LaSeCl (space group Pnma), (100) surface, 18.8 Å film by HISS → calculated smallest direct gap 2.436 eV
(010)-oriented monoclinic RbSb surface (space group P2_1/c), 7.2 Å slab by r²SCAN → calculated smallest direct gap 0.487 eV [experiment: bulk RbSb (P212121): band gap 0.88 eV]